TaPt9Zn2 in P4/mmm by r2SCAN -> plasma frequency 4.05 eV, RMS Fermi velocity 3.76 ×10⁵ m/s, resistivity–mean free path product (ρλ) 12.6 ×10⁻¹⁶ Ω m², minimum plasma energy ħω_p 3.49 eV, ħω_p (max) 4.30 eV, ρλ product along the best axis 11.0 ×10⁻¹⁶ Ω m²
tetragonal Al₂AgIr₂CrTi₂ in No. 115 by r2SCAN -> plasma frequency 2.83 eV, RMS Fermi velocity 3.19 ×10⁵ m/s, resistivity–mean free path product (ρλ) 22.3 ×10⁻¹⁶ Ω m², minimum plasma energy ħω_p 2.73 eV, ħω_p (max) 2.88 eV, ρλ product along the best axis 22.2 ×10⁻¹⁶ Ω m²
Mg3InSn2 in C2/c by r2SCAN -> plasma frequency 5.12 eV, RMS Fermi velocity 8.90 ×10⁵ m/s, resistivity–mean free path product (ρλ) 18.0 ×10⁻¹⁶ Ω m², minimum plasma energy ħω_p 4.02 eV, ħω_p (max) 6.43 eV, ρλ product along the best axis 12.7 ×10⁻¹⁶ Ω m²
Y2Si in Pnma by r2SCAN -> plasma frequency 1.69 eV, RMS Fermi velocity 2.75 ×10⁵ m/s, resistivity–mean free path product (ρλ) 52.3 ×10⁻¹⁶ Ω m², minimum plasma energy ħω_p 1.19 eV, ħω_p (max) 2.14 eV, ρλ product along the best axis 33.8 ×10⁻¹⁶ Ω m²
orthorhombic AlCu₅Pt₆ in No. 65 by r2SCAN -> plasma frequency 5.92 eV, RMS Fermi velocity 6.71 ×10⁵ m/s, resistivity–mean free path product (ρλ) 10.1 ×10⁻¹⁶ Ω m², minimum plasma energy ħω_p 5.71 eV, ħω_p (max) 6.19 eV, ρλ product along the best axis 9.16 ×10⁻¹⁶ Ω m²
trigonal La₃P₂S in No. 164 by r2SCAN+rVV10 -> plasma frequency 3.67 eV, RMS Fermi velocity 6.95 ×10⁵ m/s, resistivity–mean free path product (ρλ) 25.8 ×10⁻¹⁶ Ω m², minimum plasma energy ħω_p 3.30 eV, ħω_p (max) 3.85 eV, ρλ product along the best axis 23.9 ×10⁻¹⁶ Ω m²
tetragonal IrRhV₂ in No. 123 by r2SCAN -> plasma frequency 5.52 eV, RMS Fermi velocity 4.43 ×10⁵ m/s, resistivity–mean free path product (ρλ) 7.71 ×10⁻¹⁶ Ω m², minimum plasma energy ħω_p 5.15 eV, ħω_p (max) 6.19 eV, ρλ product along the best axis 6.48 ×10⁻¹⁶ Ω m²
tetragonal Au₃PdLa₂Si₄ in No. 115 by r2SCAN -> plasma frequency 4.15 eV, RMS Fermi velocity 5.39 ×10⁵ m/s, resistivity–mean free path product (ρλ) 17.1 ×10⁻¹⁶ Ω m², minimum plasma energy ħω_p 2.89 eV, ħω_p (max) 4.65 eV, ρλ product along the best axis 13.9 ×10⁻¹⁶ Ω m²
SrPdGa3 in Cmcm by r2SCAN -> plasma frequency 4.04 eV, RMS Fermi velocity 6.78 ×10⁵ m/s, resistivity–mean free path product (ρλ) 21.8 ×10⁻¹⁶ Ω m², minimum plasma energy ħω_p 3.63 eV, ħω_p (max) 4.39 eV, ρλ product along the best axis 19.4 ×10⁻¹⁶ Ω m²
orthorhombic RhNi₂ in No. 63 by r2SCAN -> plasma frequency 5.50 eV, RMS Fermi velocity 4.09 ×10⁵ m/s, resistivity–mean free path product (ρλ) 7.79 ×10⁻¹⁶ Ω m², minimum plasma energy ħω_p 4.87 eV, ħω_p (max) 5.99 eV, ρλ product along the best axis 6.78 ×10⁻¹⁶ Ω m²
orthorhombic AuCu₂Si in No. 47 by r2SCAN -> plasma frequency 7.40 eV, RMS Fermi velocity 9.67 ×10⁵ m/s, resistivity–mean free path product (ρλ) 9.06 ×10⁻¹⁶ Ω m², minimum plasma energy ħω_p 7.00 eV, ħω_p (max) 7.74 eV, ρλ product along the best axis 8.29 ×10⁻¹⁶ Ω m²
trigonal InAgS₂ in No. 156 by r2SCAN+rVV10 -> plasma frequency 0.74 eV, RMS Fermi velocity 1.80 ×10⁵ m/s, resistivity–mean free path product (ρλ) 199 ×10⁻¹⁶ Ω m², minimum plasma energy ħω_p 0.58 eV, ħω_p (max) 0.80 eV, ρλ product along the best axis 164 ×10⁻¹⁶ Ω m²
TbNiGa in Pnma by r2SCAN -> plasma frequency 3.40 eV, RMS Fermi velocity 3.67 ×10⁵ m/s, resistivity–mean free path product (ρλ) 16.8 ×10⁻¹⁶ Ω m², minimum plasma energy ħω_p 2.85 eV, ħω_p (max) 3.84 eV, ρλ product along the best axis 13.6 ×10⁻¹⁶ Ω m²
tetragonal AgRu₂Ti₃ in No. 123 by r2SCAN -> plasma frequency 3.79 eV, RMS Fermi velocity 3.57 ×10⁵ m/s, resistivity–mean free path product (ρλ) 13.3 ×10⁻¹⁶ Ω m², minimum plasma energy ħω_p 3.17 eV, ħω_p (max) 4.07 eV, ρλ product along the best axis 11.6 ×10⁻¹⁶ Ω m²
orthorhombic RhZr₂As in No. 38 by r2SCAN -> plasma frequency 3.12 eV, RMS Fermi velocity 3.00 ×10⁵ m/s, resistivity–mean free path product (ρλ) 16.6 ×10⁻¹⁶ Ω m², minimum plasma energy ħω_p 2.22 eV, ħω_p (max) 3.65 eV, ρλ product along the best axis 12.8 ×10⁻¹⁶ Ω m²
orthorhombic GaPt₄La in No. 65 by r2SCAN -> plasma frequency 4.24 eV, RMS Fermi velocity 6.80 ×10⁵ m/s, resistivity–mean free path product (ρλ) 19.6 ×10⁻¹⁶ Ω m², minimum plasma energy ħω_p 4.08 eV, ħω_p (max) 4.51 eV, ρλ product along the best axis 19.1 ×10⁻¹⁶ Ω m²
Hf2Co2Ir2GaAl in P-4m2 by r2SCAN -> plasma frequency 3.46 eV, RMS Fermi velocity 4.97 ×10⁵ m/s, resistivity–mean free path product (ρλ) 21.5 ×10⁻¹⁶ Ω m², minimum plasma energy ħω_p 3.34 eV, ħω_p (max) 3.52 eV, ρλ product along the best axis 21.1 ×10⁻¹⁶ Ω m²
rhombohedral GaZn₂IrSc₄ in No. 166 by r2SCAN -> plasma frequency 2.97 eV, RMS Fermi velocity 3.43 ×10⁵ m/s, resistivity–mean free path product (ρλ) 20.3 ×10⁻¹⁶ Ω m², minimum plasma energy ħω_p 2.67 eV, ħω_p (max) 3.10 eV, ρλ product along the best axis 18.7 ×10⁻¹⁶ Ω m²
cubic MgCu₆O₈ in No. 225 by r2SCAN -> plasma frequency 1.53 eV, RMS Fermi velocity 2.65 ×10⁵ m/s, resistivity–mean free path product (ρλ) 60.3 ×10⁻¹⁶ Ω m², transport spin polarization P_t 96 %
Nb2Se3 in P3m1 by r2SCAN+rVV10 -> plasma frequency 2.26 eV, RMS Fermi velocity 2.92 ×10⁵ m/s, resistivity–mean free path product (ρλ) 35.2 ×10⁻¹⁶ Ω m², minimum plasma energy ħω_p 0.87 eV, ħω_p (max) 2.70 eV, ρλ product along the best axis 25.3 ×10⁻¹⁶ Ω m²
rhombohedral Al₂Ga₂Co₃ in No. 166 by r2SCAN -> plasma frequency 3.09 eV, RMS Fermi velocity 3.21 ×10⁵ m/s, resistivity–mean free path product (ρλ) 18.8 ×10⁻¹⁶ Ω m², minimum plasma energy ħω_p 2.30 eV, ħω_p (max) 3.42 eV, ρλ product along the best axis 15.9 ×10⁻¹⁶ Ω m²
monoclinic Ni₂F₅ in No. 12 by r2SCAN+U -> plasma frequency 1.34 eV, RMS Fermi velocity 2.22 ×10⁵ m/s, resistivity–mean free path product (ρλ) 64.6 ×10⁻¹⁶ Ω m², minimum plasma energy ħω_p 1.08 eV, ħω_p (max) 1.46 eV, ρλ product along the best axis 49.5 ×10⁻¹⁶ Ω m²
rhombohedral ScY₃Ca₄Te₈ in No. 166 by r2SCAN+rVV10 -> plasma frequency 3.54 eV, RMS Fermi velocity 5.65 ×10⁵ m/s, resistivity–mean free path product (ρλ) 23.5 ×10⁻¹⁶ Ω m², minimum plasma energy ħω_p 2.82 eV, ħω_p (max) 3.85 eV, ρλ product along the best axis 20.1 ×10⁻¹⁶ Ω m²
orthorhombic CuRhGe₂ in No. 26 by r2SCAN -> plasma frequency 4.37 eV, RMS Fermi velocity 6.17 ×10⁵ m/s, resistivity–mean free path product (ρλ) 17.3 ×10⁻¹⁶ Ω m², minimum plasma energy ħω_p 2.63 eV, ħω_p (max) 5.05 eV, ρλ product along the best axis 13.0 ×10⁻¹⁶ Ω m²